Computed values

Compound & Symmetry & Case & Method & Remark & Result \\
\hline
β-Si₃N₄ & P6₃/m, #176 & Nᵢ, charge -1, on the N site with 3 Si at 1.73 to 1.74 Å, atom: Si with 5 N at 1.74 to 1.84 Å, 1.8 Å from the defect & r2SCAN & - & QTAIM atomic charge of Si in the ground state 3.12 e; shift in the QTAIM atomic charge of Si from its value in the defect-free crystal 0.04 e \\
quartz (SiO₂) & P3₂21, #154 & Agᵢ, spin magnetic moments of 0 and 1 μB in charge states +1 and 0, respectively & r2SCAN & one charge is never the lowest (negative U); from an extrapolated curve; such values missed their lab check & E(q = 0, R_eq of q = +1) − E(q = 0, R_eq of q = 0) 1.25 eV \\
N₂H₄* dissociation to NH₂NH* + H* on CH₂CHCH₂/Rh(111) with 2.0 CH₂CHCH₂ species/nm² & - & 1.01 nm² of surface per periodic cell & rev-vdW-DF2 & - & N-H separation at the saddle point for the dissociating bond 1.55 Å; modulus of the imaginary harmonic frequency of the transition structure on a rigid slab 848 cm-1; net QTAIM charge on the adsorbate in the transition state -0.04 e; ZPE difference between transition state and initial state -0.22 eV \\
the gas-phase reaction SiF3 → SiF2 + F & - & - & PBE0-D3(BJ) & - & Si-L bond length in the reactant (L = leaving ligand, bound through F) 1.581 Å; total Wiberg-Mayer bond order to the dissociating ligand 0.73; inverse compliance constant of the breaking bond 555 N/m; QTAIM charge of the leaving ligand in the reactant -0.85 e; electronic dissociation energy with fragments kept at their geometries in the reactant 451 kJ mol⁻¹ \\
adsorbate-free Mo (110) facet & - & N atom (in NH2; bonded to 2 H, and to 2 Mo of the surface) of the adsorbed product of the step NH3 → NH2* + H* (NH3 dissociates at a bond to H), adsorbed at an areal density of 0.89/nm² & r2SCAN ΔSCF on r2SCAN+rVV10 geometries & not checked against measurements; the product may have lower forms & N 1s CLS relative to N coordinated to 3 H in an isolated NH₃ molecule, with the pre-adsorption surface work function added -2.88 eV; initial-state contribution to ΔCEBE(N 1s) w.r.t. N bonded to 3 H in an isolated NH₃ molecule, with the work function φ of the adsorbate-free slab added 1.50 eV; core-hole screening part of ΔE_B(N 1s) relative to N coordinated by 3 H in NH₃(g), with the adsorbate-free work function Φ added -4.38 eV \\
amorphous 1:1:4 indium-gallium-zinc oxide & - & O atom (bonded to 1 Ga and 3 Zn; 3.53 Å from the defect) at interstitial H (charge -1; as a hydroxyl; nearest metals Zn at 2.3 Å, In at 2.6 Å, Ga at 2.7 Å, In at 2.8 Å and Ga at 2.8 Å) & r2SCAN & such values missed their lab check; a learned potential made the glass; it may ionize in a larger cell; metals trap two of the electrons, and in HSE06 such forms are almost never as stable as charge +1 & C_Q(¹⁷O) 1.94 MHz; quadrupolar asymmetry parameter η_Q 0.26 \\
amorphous In-Ga-Zn oxide (In:Ga:Zn = 1:3:2) & - & Ga atom (bonded to 4 O; 3.97 Å from the defect) at interstitial H (charge +1; as a hydroxyl; nearest metals Zn at 2.4 Å, Zn at 2.5 Å, In at 2.6 Å, Zn at 2.7 Å and Zn at 3.0 Å) & r2SCAN & such values missed their lab check; a learned potential made the glass; the sign means little, as η is near 1 & ⁷¹Ga NMR quadrupolar coupling parameter C_Q -17.4 MHz; quadrupolar asymmetry parameter η_Q 0.97 \\
formation of [Ga(NH₃)₂(H₂O)₄]³⁺ from [Ga(NH₃)(H₂O)₅]³⁺ and NH₃ in water with loss of H₂O & - & - & ωB97M-V/C-PCM//B3LYP-D4 with no outer waters & the same calculation in ωB97M-V/SMD missed its lab check & log₁₀ K_bind (25 °C) 9.4 \\
reaction BHCl⁺(g) → BH(g) + Cl⁺(g) & - & - & ωB97M-V//ωB97X-D3(BJ) & not checked against measurements & 0 K dissociation energy 9.95 eV \\
intermetallic BaPd₂Bi₂ & P2₁/m, #11 & relaxed using the r2SCAN functional, b the shortest axis and c the longest & r2SCAN + Boltzmann transport with a constant relaxation time & this method missed its lab check on Hall coefficients for a constant mean free path; without dispersion, so weakly bound layers or chains may lie too far apart; so anisotropic that a polycrystal's value can lie far from the mean & orientation-averaged normal Hall coefficient at 295 K (low field, negative for n-type conduction) 3.53 ×10⁻¹⁰ m³/C \\
Ru & P6₃/mmc, #194 & cleavage fracture on a (0001) plane decorated with Mg_Ru substitutional defects, 1 Mg per 4 primitive in-plane unit cells (planar density 3.95 × 10¹⁴ cm⁻²), electrically neutral cell, fracture plane between layers initially 2.13 Å apart & r2SCAN & not checked against measurements & change in work of separation per Mg solute atom vs. the undoped crystal, without surface relaxation -1.17 eV; critical cleavage stress σ_c for rigid separation 34.4 GPa; relative shift of the maximum traction from the pure-crystal value -13.2 % \\
gas-phase ion-pair formation e⁻ + PHMe2 → PMe2⁺ + H⁻ + e⁻ & - & - & r2SCAN-D4//ωB97X-D3(BJ) & not checked against measurements & thermodynamic energy threshold E_thr at 0 K 10.58 eV \\